Calculated properties

B3LYP-D4/C-PCM predicts that the aqueous cleavage of the B-O bond of [B(OH)F2-OSiH3]⁻ (a cluster model of borosilicate glass) by acid hydrolysis with H3O⁺ (3 further explicit waters, etchant at 1 mol/L, dissociative path) (remark: this method missed its lab check; rough, as its top isn't a saddle) has a rise in G at 25 °C evaluated between the same two points as the ωB97M-V barrier of 51.0 kJ mol⁻¹. B3LYP-D4/C-PCM predicts that the aqueous cleavage of the Ge-O bond of Ge(OH)3-OSiH3 (a cluster model of SiGe's oxide) by H2O2 (keeping its O-O bond) (3 further explicit waters, etchant at 1 mol/L, associative path) (remark: this method missed its lab check) has a rise in G at 25 °C evaluated between the same two points as the ωB97M-V barrier of 64.1 kJ mol⁻¹. B3LYP-D4/C-PCM gives the wet-etch step in which aqueous F⁻ breaks the Zr-N bond of ZrF3-NHZr(OH)3 (a surface cluster model of surface-oxidized zirconium nitride) (3 further explicit waters, etchant at 1 mol/L, a path on which the metal first binds the new group) (remark: this method missed its lab check; the metal has fewer neighbors than in many solids, so may react far more easily than its film; the metal may hold too few waters; ωB97M-V's barriers on metals are below measured ones; forms with a further bridge, which can be much lower, were left out) a rise in G at 25 °C evaluated between the same two points as the ωB97M-V barrier of 80.6 kJ mol⁻¹. B3LYP-D4/C-PCM gives the aqueous cleavage of the Si-Si bond of SiH3-SiH3 (a cluster model of silicon) by HF2⁻ (3 further explicit waters, etchant at 1 mol/L, associative path) (remark: this method missed its lab check) a rise in G at 25 °C evaluated between the same two points as the ωB97M-V barrier of 113.1 kJ mol⁻¹. B3LYP-D4/C-PCM predicts that silicon nitride Si-N scission by OH⁻ with N(CH3)4⁺ (aqueous, cluster model Si(NH2)3-NH2) (3 further explicit waters, etchant at 1 mol/L, its parts already together, associative path) (remark: this method missed its lab check; ωB97M-V's Si-N barriers are far below those from measured etch rates) has a rise in G at 25 °C evaluated between the same two points as the ωB97M-V barrier of 74.3 kJ mol⁻¹. B3LYP-D4/C-PCM predicts that the aqueous cleavage of the B-O bond of [BF2(OH)-OH]⁻ by HF (3 further explicit waters, etchant at 1 mol/L, dissociative path) (remark: this method missed its lab check; rough, as its top isn't a saddle) has a rise in G at 25 °C evaluated between the same two points as the ωB97M-V barrier of 57.8 kJ mol⁻¹. B3LYP-D4/C-PCM predicts that HF/AcOH-induced Ge–Si scission in Ge(SiH3)(OH)2-SiH3 (a cluster mimicking SiGe) in aqueous medium (3 further explicit waters, etchant at 1 mol/L, its parts already together, associative path) (remark: this method missed its lab check; ωB97M-V's barriers for Ge and SiGe are far above those from measured etch rates) has a rise in G at 25 °C evaluated between the same two points as the ωB97M-V barrier of 156.9 kJ mol⁻¹. B3LYP-D4/C-PCM gives the cleavage of the Sc–O bond by aqueous F⁻ in the ScF2(H2O)-OSc(OH)2(H2O) cluster model of Sc2O3 (3 further explicit waters, etchant at 1 mol/L, a path on which the metal first binds the new group) (remark: this method missed its lab check; the metal has fewer neighbors than in many solids, so may react far more easily than its film; the metal may hold too few waters; ωB97M-V's barriers on metals are below measured ones; forms with a further bridge, which can be much lower, were left out) a rise in G at 25 °C evaluated between the same two points as the ωB97M-V barrier of 49.3 kJ mol⁻¹. B3LYP-D4/C-PCM gives aqueous Si–H oxidation of Si(OH)F2-H with HO2⁻ as the oxidizing agent (3 further explicit waters, etchant at 1 mol/L, multistep oxidation) (remark: this method missed its lab check) a rise in G at 25 °C evaluated between the same two points as the ωB97M-V barrier of 57.5 kJ mol⁻¹. B3LYP-D4/C-PCM gives H3O⁺-assisted hydrolysis of Si(OSiH3)3–OSiH3 (a cluster mimicking SiO2) at the Si–O bond in water (3 further explicit waters, etchant at 1 mol/L, associative path) (remark: this method missed its lab check; the vibrations don't confirm a saddle; probably too high, as the hydronium must stay beside the bond) a rise in G at 25 °C evaluated between the same two points as the ωB97M-V barrier of 105.1 kJ mol⁻¹. B3LYP-D4/C-PCM gives Si–O bond cleavage in Si(OSiH3)2(OCH3)-OSiH3 (a cluster model of SiO2) by HF together with H3O⁺ in aqueous solution (3 further explicit waters, etchant at 1 mol/L, its parts already together, associative path) (remark: this method missed its lab check) a rise in G at 25 °C evaluated between the same two points as the ωB97M-V barrier of 65.6 kJ mol⁻¹. B3LYP-D4/C-PCM gives Si-Si bond cleavage in SiH(OSiH3)(SiH3)-SiH3 (a cluster model of the native oxide on silicon) by HF2⁻ in aqueous solution (3 further explicit waters, etchant at 1 mol/L, associative path) (remark: this method missed its lab check; rough, as its top isn't a saddle) a rise in G at 25 °C evaluated between the same two points as the ωB97M-V barrier of 84.0 kJ mol⁻¹. B3LYP-D4/C-PCM predicts that the aqueous cleavage of the Si-O bond of Si(OH)3-OAs(OH)2 (a cluster model of arsenic-doped oxide) by acid hydrolysis with H3O⁺ (3 further explicit waters, etchant at 1 mol/L, associative path) (remark: this method missed its lab check; probably too high, as the hydronium must stay beside the bond) has a rise in G at 25 °C evaluated between the same two points as the ωB97M-V barrier of 78.0 kJ mol⁻¹. B3LYP-D4/C-PCM predicts that InCl2(H2O)–AsH2 + H2O (aqueous In–As cleavage, InAs cluster model) (3 further explicit waters, in pure water, hydrolysis) (remark: this method missed its lab check; the metal has fewer neighbors than in many solids, so may react far more easily than its film; the metal may hold too few waters; ωB97M-V's barriers on metals are below measured ones) has a rise in G at 25 °C evaluated between the same two points as the ωB97M-V barrier of 79.2 kJ mol⁻¹. B3LYP-D4/C-PCM gives Ge–Ge oxidation by H2O2(aq) in the GeH(OH)2-GeH3 cluster model of Ge (3 further explicit waters, etchant at 1 mol/L, multistep oxidation) (remark: this method missed its lab check; a lower path may exist; ωB97M-V's barriers for Ge and SiGe are far above those from measured etch rates) a rise in G at 25 °C evaluated between the same two points as the ωB97M-V barrier of 124.9 kJ mol⁻¹. B3LYP-D4/C-PCM predicts that the aqueous cleavage of the Si-C bond of Si(OH)3-CH2SiH3 (a cluster model of SiC or SiCO) by water (helped by NH3) (3 further explicit waters, etchant at 1 mol/L, associative path) (remark: this method missed its lab check) has a rise in G at 25 °C evaluated between the same two points as the ωB97M-V barrier of 149.2 kJ mol⁻¹. B3LYP-D4/C-PCM predicts that NH3-assisted hydrolysis of the Si–O bond in Si(CH3)3-OSiH3 (a low-k organosilicate cluster model) in aqueous solution (3 further explicit waters, etchant at 1 mol/L, direct path with no adduct) (remark: this method missed its lab check) has a rise in G at 25 °C evaluated between the same two points as the ωB97M-V barrier of 109.6 kJ mol⁻¹. B3LYP-D4/C-PCM predicts that the cleavage of the Si–Ge bond by aqueous F⁻ in the SiH(GeH3)F-GeH3 cluster model of SiGe (3 further explicit waters, etchant at 1 mol/L, associative path) (remark: this method missed its lab check; ωB97M-V's barriers for Ge and SiGe are far above those from measured etch rates) has a rise in G at 25 °C evaluated between the same two points as the ωB97M-V barrier of 65.5 kJ mol⁻¹. B3LYP-D4/C-PCM predicts that Si-Ge bond breaking by HF2⁻(aq) in SiGe modeled as a SiH2F-GeH3 cluster (3 further explicit waters, etchant at 1 mol/L, associative path) (remark: this method missed its lab check; ωB97M-V's barriers for Ge and SiGe are far above those from measured etch rates) has a rise in G at 25 °C evaluated between the same two points as the ωB97M-V barrier of 71.7 kJ mol⁻¹. B3LYP-D4/C-PCM gives the Si–O bond-breaking reaction of H3PO4 with the titanium silicate cluster Si(OH)3-OTi(OH)3 in water (3 further explicit waters, etchant at 1 mol/L, associative path) (remark: this method missed its lab check; a lower path may exist; the metal has fewer neighbors than in many solids, so may react far more easily than its film; the metal may hold too few waters; forms with a further bridge, which can be much lower, were left out) a rise in G at 25 °C evaluated between the same two points as the ωB97M-V barrier of 69.1 kJ mol⁻¹. B3LYP-D4/C-PCM gives Ge(SiH3)2(OH)-H + OH⁻ (aqueous Ge-H cleavage, SiGe cluster model) (3 further explicit waters, etchant at 1 mol/L, associative path) (remark: this method missed its lab check; rough, as its top isn't a saddle; ωB97M-V's barriers for Ge and SiGe are far above those from measured etch rates) a rise in G at 25 °C evaluated between the same two points as the ωB97M-V barrier of 114.4 kJ mol⁻¹. B3LYP-D4/C-PCM predicts that the aqueous cleavage of the Si-O bond of Si(CH3)3-OSiH3 (a cluster model of a low-k organosilicate) by OH⁻ (3 further explicit waters, etchant at 1 mol/L, associative path) (remark: this method missed its lab check) has a rise in G at 25 °C evaluated between the same two points as the ωB97M-V barrier of 84.5 kJ mol⁻¹. B3LYP-D4/C-PCM predicts that the aqueous cleavage of the Si-Si bond of Si(OSiH3)(SiH3)(OH)-SiH3 (a cluster model of silicon with oxygen) by HF2⁻ (3 further explicit waters, etchant at 1 mol/L, associative path) (remark: this method missed its lab check) has a rise in G at 25 °C evaluated between the same two points as the ωB97M-V barrier of 75.3 kJ mol⁻¹. B3LYP-D4/C-PCM gives water attack facilitated by H3PO4(aq) on the SiN_x model cluster SiF3-NHSiH3 with rupture of the Si–N bond (3 further explicit waters, etchant at 1 mol/L, associative path) (remark: this method missed its lab check; ωB97M-V's Si-N barriers are far below those from measured etch rates) a rise in G at 25 °C evaluated between the same two points as the ωB97M-V barrier of 19.5 kJ mol⁻¹. B3LYP-D4/C-PCM gives the aqueous cleavage of the Ge-H bond of GeH(GeH3)2-H (a cluster model of germanium) by HF with HCl (3 further explicit waters, etchant at 1 mol/L, its parts already together, direct path with no adduct) (remark: this method missed its lab check; ωB97M-V's barriers for Ge and SiGe are far above those from measured etch rates) a rise in G at 25 °C evaluated between the same two points as the ωB97M-V barrier of 115.3 kJ mol⁻¹. B3LYP-D4/C-PCM gives the neutral aqueous hydrolysis of GeH3-H at the Ge–H bond (3 further explicit waters, in pure water, direct path with no adduct) (remark: this method missed its lab check; ωB97M-V's barriers for Ge and SiGe are far above those from measured etch rates) a rise in G at 25 °C evaluated between the same two points as the ωB97M-V barrier of 188.7 kJ mol⁻¹. B3LYP-D4/C-PCM predicts that the aqueous cleavage of the Si-H bond of SiH(SiH3)2-H (a cluster model of silicon) by water (helped by F⁻) (3 further explicit waters, etchant at 1 mol/L, associative path) (remark: this method missed its lab check) has a rise in G at 25 °C evaluated between the same two points as the ωB97M-V barrier of 121.9 kJ mol⁻¹. B3LYP-D4/C-PCM predicts that the aqueous cleavage of the Si-O bond of Si(OSi(OH)3)2(OH)-OSi(OH)3 (a cluster model of SiO2) by HF with H3O⁺ (3 further explicit waters, etchant at 1 mol/L, its parts already together, associative path) (remark: this method missed its lab check) has a rise in G at 25 °C evaluated between the same two points as the ωB97M-V barrier of 56.3 kJ mol⁻¹. B3LYP-D4/C-PCM gives the attack of aqueous HF on Ge(GeH3)2(SiH3)–H (molecular model of SiGe) with Ge–H bond rupture (3 further explicit waters, etchant at 1 mol/L, direct path with no adduct) (remark: this method missed its lab check; ωB97M-V's barriers for Ge and SiGe are far above those from measured etch rates) a rise in G at 25 °C evaluated between the same two points as the ωB97M-V barrier of 144.9 kJ mol⁻¹. B3LYP-D4/C-PCM predicts that the Si(OH)F-Si + H2O2 reaction (aqueous Si-Si oxidation, Si(100) modeled as an edge of the H-terminated Si10 cage) (3 further explicit waters, etchant at 1 mol/L, multistep oxidation) (remark: this method missed its lab check) has a rise in G at 25 °C evaluated between the same two points as the ωB97M-V barrier of 68.3 kJ mol⁻¹. B3LYP-D4/C-PCM predicts that the oxidation by aqueous HO2⁻ of the Si-Si bond at a (100)-like Si(OH)F-Si edge site of the H-terminated Si10 cage model of silicon (3 further explicit waters, etchant at 1 mol/L, multistep oxidation) (remark: this method missed its lab check; rough, as its top isn't a saddle) has a rise in G at 25 °C evaluated between the same two points as the ωB97M-V barrier of 41.8 kJ mol⁻¹. B3LYP-D4/C-PCM predicts that the aqueous oxidation of the Si-B bond of SiH2(OH)-BH3⁻ (a cluster model of boron-doped silicon) by peracetic acid (3 further explicit waters, etchant at 1 mol/L, one-step oxidation) (remark: this method missed its lab check) has a rise in G at 25 °C evaluated between the same two points as the ωB97M-V barrier of 79.3 kJ mol⁻¹.